{"compound": "Cu3GaN", "space_group": "Pm-3m", "system": "at 7.5 GPa", "method": "GGA-PBEsol", "theoretical VBM–CBM gap [eV]": 0.00}
{"compound": "Ir2 O8 Ru1 Ta1", "space_group": "Cmm2", "method": "revPBE", "density of states within about 0.4 eV of the Fermi energy [states/eV per atom]": 0.411, "spin polarization ratio near the Fermi energy [%]": -4.03, "largest atomic spin magnetic moment [μB]": 0.580}